[PBEsol on HSE06 bands + spin-orbit coupling] Zn2SSe (P3m1), +0.75% strain applied along the [0001] axis: directionally averaged electron mobility at 300 K = 474.8 cm2/V·s, longitudinal electron mobility (parallel to stress, 300 K) = 503.2 cm2/V·s, average electron mobility perpendicular to the stress at 300 K = 460.5 cm2/V·s, isotropically averaged hole mobility (T = 300 K) = 70.08 cm2/V·s, hole mobility along the stress direction at 300 K = 24.44 cm2/V·s, μp (⊥ stress, avg., 300 K) = 92.90 cm2/V·s
[MACE-MPA-0 (machine-learned potential)] dibarium germanate (I4/mmm), +2% uniaxial deformation along [001], cell otherwise fixed (remark: without LO-TO splitting): ω_max(Γ) = 485 cm-1
[HSE06] Ba2SiO4 (Fddd): theoretical band-gap energy = 5.6 eV
[r²SCAN] Nb4Pt (R-3m): N(E) within ~0.2 eV of EF = 1.008 states/eV per atom
[r²SCAN] Zr2RuIn (P4/mmm): calculated density = 8.300 g/cm³, mean NN distance = 2.892 Å, length of lattice vector a = 3.173 Å, length of lattice vector c = 7.914 Å, mean distance d_avg of the 8 nearest atoms from the In site = 3.188 Å
[r²SCAN] CdIn2GeSbAs3 (Cm), +1.5% uniaxial strain along [010]: cell volume per atom = 29 Å3/atom
[HSE06] KRb3Pd2H4 (Amm2): length of lattice vector a = 6.077 Å, lattice constant b = 6.081 Å, length of lattice vector c = 12.77 Å, calculated density = 3.606 g/cm³, mean NN distance = 2.198 Å, smallest first-neighbour distance of palladium = 1.690 Å
[PBEsol+SOC] CuIn2AsSe2 (I-4m2): cell volume per atom = 25 Å3/atom
[r²SCAN] Y3InN (Pm-3m): N(E) within ~0.4 eV of EF = 0.391 states/eV per atom, Voigt–Reuss–Hill shear modulus = 69.88 GPa, VRH-averaged elastic modulus E = 167.4 GPa, single-crystal elastic constant C11 = 186.1 GPa, single-crystal elastic constant C12 = 45.33 GPa, single-crystal elastic constant C44 = 69.53 GPa
[HSE06] Ba2N2F (C2/c), +2% biaxial strain in the (001) plane, other dimensions held (remark: doubtful: a missing or small moment may come from starting with too little spin, or none): theoretical band-gap energy = 0.0 eV
[PET-MAD-S 1.6+D3(BJ) (machine-learned potential)] InGa2Sb3 (I-4m2), at 1 GPa: cell volume per atom = 30 Å3/atom
[r²SCAN] SrSn2 (Pnma): heat of formation = -0.6 eV atom⁻¹
[MS1] Ta2CN (P3m1): N(E) within ~0.2 eV of EF = 0.567 states/eV per atom, Fermi-surface average of vF = 3.559 10⁵ m/s
[PBEsol] W4Rh (I4/mmm) (remark: without LO-TO splitting): ω_max(Γ) = 184 cm-1
[HISS] gallium(III) antimonide: theoretical band-gap energy = 1.1 eV; vs lab value: band gap = 0.75 eV (zincblende, 300 K)
[r²SCAN] RhZn2Ga (P4/mmm): calculated density = 9.178 g/cm³, mean NN distance = 2.655 Å, length of lattice vector a = 3.755 Å, length of lattice vector c = 3.893 Å, mean distance d_avg of the 12 nearest atoms from the Zn site = 2.688 Å